BaSr3Zn2 (P4mm)
functional: r²SCAN
ρλ product along the least favorable axis: 65.7 ×10⁻¹⁶ Ω m²
spin polarisation of the current: 0.0 %